Calculated properties

Compound, System, Method, Remark, Result
Si(100)-2×1 with the dangling bond of every dimer atom saturated by one Br, "etch step (*Si)2(*SiBr)SiBr + H2O(g) → (*Si)2SiBr(OH) + *SiHBr (H2O breaking the Si-Si dimer bond), 1.18 nm² cell", transition-state theory on r²SCAN+rVV10, this method missed its lab check on barriers, log₁₀ of the barrier-crossing rate (s⁻¹ per free site) from the gas phase at 25 °C and 1 Torr -22.8; log₁₀ of the barrier-crossing rate (s⁻¹ per free site) from the gas phase at 250 °C and 1 Torr -12.1; log₁₀ of the barrier-crossing rate (s⁻¹ per free site) from the gas phase at 600 °C and 1 Torr -6.3; log10 of the rate constant in s⁻¹ for reaction from the adsorbed state at 25 °C -17.9; log10 of the rate constant in s⁻¹ for reaction from the adsorbed state at 250 °C -6.3
α-cristobalite SiO2(101) terminated by 4.9 non-geminal single silanol groups per nm², "reaction O-Si(nPr)Cl2* + H2O → O-Si(nPr)Cl(OH)* + HCl (co-reactant's ligand exchange; following O-H* + Si(nPr)Cl3 → O-Si(nPr)Cl2* + HCl; the grafted Si is bonded to one O of the surface), 1.63 nm² cell", transition-state theory on rev-vdW-DF2//r²SCAN+rVV10, r2SCAN+rVV10 missed its lab check on barriers, "log10 r (r in s⁻¹ per free site), from the gas phase at 1 Torr and 100 °C -1.3; log10 r (r in s⁻¹ per free site), from the gas phase at 1 Torr and 200 °C -0.7; log10 r (r in s⁻¹ per free site), from the gas phase at 1 Torr and 300 °C -0.3; log10 r (r in s⁻¹ per free site), from the gas phase at 1 Torr and 400 °C 0.0; log10 of the rate constant in s⁻¹ from the adsorbed state at 100 °C 2.9; log10 of the rate constant in s⁻¹ from the adsorbed state at 200 °C 4.8"
"H-covered Si(001)-2×1, with one Ge atom just under the site", "reaction PH3(g) + H* → PH2* + H2(g) (exchange with a surface group; the two bonds swap partners) at a surface Si atom, 2.36 nm² cell", transition-state theory on ωB97M-V//r²SCAN+rVV10, not checked against measurements, "log10 r (r in s⁻¹ per free site), from the gas phase at 1 Torr and 400 °C -14.3; log10 r (r in s⁻¹ per free site), from the gas phase at 1 Torr and 600 °C -10.3; log10 r (r in s⁻¹ per free site), from the gas phase at 1 Torr and 800 °C -7.7; log10 r (r in s⁻¹ per free site), from the gas phase at 1 Torr and 1000 °C -5.9; log10 of the rate constant in s⁻¹ from the adsorbed state at 400 °C -6.7; log10 of the rate constant in s⁻¹ from the adsorbed state at 600 °C -2.4"
"Ge(001)-(2×1):H surface, apart from the reacting sites", "reaction Si4H10(g) → Si2H5* + Si2H5* (dissociative adsorption) at the two atoms of one dimer (bare Ge and bare Ge), 2.56 nm² cell", transition-state theory on RPBE//r²SCAN+rVV10, r2SCAN+rVV10 missed its lab check on barriers, "log10 r (r in s⁻¹ per free site), from the gas phase at 1 Torr and 300 °C -10.3; log10 r (r in s⁻¹ per free site), from the gas phase at 1 Torr and 400 °C -8.8; log10 r (r in s⁻¹ per free site), from the gas phase at 1 Torr and 500 °C -7.7"
β-Si3N4(0001) surface with 6.0 NH2/nm² and 6.0 NH/nm², "reaction N-Hf(NEtMe)3* + NH3 → N-Hf(NH2)(NEtMe)2* + HNEtMe (co-reactant's ligand exchange; following N-H* + Hf(NEtMe)4 → N-Hf(NEtMe)3* + HNEtMe; the grafted Hf is bonded to one NH and one NH2 of the surface), 1.50 nm² cell", transition-state theory on ωB97M-V//r²SCAN+rVV10, r2SCAN+rVV10 missed its lab check on barriers, "log10 r (r in s⁻¹ per free site), from the gas phase at 1 Torr and 100 °C -2.4; log10 r (r in s⁻¹ per free site), from the gas phase at 1 Torr and 200 °C -1.4; log10 r (r in s⁻¹ per free site), from the gas phase at 1 Torr and 300 °C -0.7; log10 r (r in s⁻¹ per free site), from the gas phase at 1 Torr and 400 °C -0.2; log10 of the rate constant in s⁻¹ from the adsorbed state at 100 °C 0.9; log10 of the rate constant in s⁻¹ from the adsorbed state at 200 °C 3.5"
Cl-covered Si(001)-(2×1) whose reaction site has one C atom directly underneath, "reaction SiCl2(g) + Cl* → SiCl3* (insertion in a surface bond) at a surface Si atom, 2.36 nm² cell", transition-state theory on ωB97M-V//r²SCAN+rVV10, not checked against measurements, "log10 r (r in s⁻¹ per free site), from the gas phase at 1 Torr and 400 °C -0.3; log10 r (r in s⁻¹ per free site), from the gas phase at 1 Torr and 600 °C 0.0; log10 r (r in s⁻¹ per free site), from the gas phase at 1 Torr and 800 °C 0.3; log10 r (r in s⁻¹ per free site), from the gas phase at 1 Torr and 1000 °C 0.5; log10 of the rate constant in s⁻¹ from the adsorbed state at 400 °C 8.1; log10 of the rate constant in s⁻¹ from the adsorbed state at 600 °C 8.9"